[HSE06] β-KBiSe2 (10-11), top layer half a layer of K, then Se, from the bulk band edges: electron affinity = 2.9 eV
[r2SCAN] CaPbO3 (calcium metaplumbate) (Pnma), (010) facet, top layer CaO, then O, from the bulk band edges: electron affinity = 4.1 eV
[HSE06] BaAg6F12 (0001) (R-3m), top layer BaAg6F12, then BaAg6F12, from the bulk band edges: electron affinity = 5.7 eV
[HSE06] Ba5SrO6 (C2/m), (131) surface, ending in Ba5SrO6 over Ba5SrO6, from the bulk band edges: electron affinity = 0.5 eV
[HSE06] NpI3 (neptunium triiodide) (Cmcm), (001) facet, top layer I, then NpI, I and I, from the bulk band edges: electron affinity = 4.1 eV
[r2SCAN] LaErS3 (P21/m), (001) surface, ending in La over S, from the bulk band edges (remark: 4f levels left out): electron affinity = 3.7 eV
[r2SCAN+rVV10] BiAsS3 (001) (Pnma), top layer S, then Bi, from the bulk band edges: electron affinity = 4.6 eV
[HSE06] Sr3IrO6 (R-3), (11-20) surface, ending in SrO (out of SrO2) over SrO2, 2 O, 2 Ir, 2 O, SrO2, SrO2 and 2 Sr, from the bulk band edges: electron affinity = 3.0 eV
[r2SCAN] V4Co5Sb5 (312) (I-4), top layer V4Co3Sb4, then CoSb, from the bulk band edges: electron affinity = 3.9 eV
[r2SCAN] alpha-BaZr(PO4)2 (101), top layer O, then O and 2 O, from the bulk band edges: electron affinity = 2.8 eV
[HSE06] Ba3P4O13 (barium tetraphosphate) (P-1), (010) facet, top layer half a layer of Ba, then O, from the bulk band edges: electron affinity = -0.5 eV
[HSE06] Fe(TeO3)F (010) (P21/c), top layer F (out of O2F), then half a layer of Fe, Te, O, O2F, 2 O (out of O2F) and O, from the bulk band edges: electron affinity = 4.8 eV
[HSE06] Sc7BCl12 (10-10) (R3), top layer Cl, then Cl, Cl, Sc (out of ScCl), Cl, Sc, Cl, ScCl and ScB, from the bulk band edges: electron affinity = 3.4 eV
[HSE06] Ca2ScWO6 (10-1) (P21/c), top layer O, then O and O, from the bulk band edges: electron affinity = 2.5 eV
[r2SCAN+rVV10] Y(NO3)3 (yttrium(III) nitrate) (P21/c), (101) facet, top layer half a layer of O, then half a layer of N2O4, YO, half a layer of O and NO, from the bulk band edges: electron affinity = 4.5 eV
[HSE06] MgAl2S4 (magnesium thioaluminate) (Pnma), (110) facet, top layer AlS4, then Mg, from the bulk band edges: electron affinity = 3.8 eV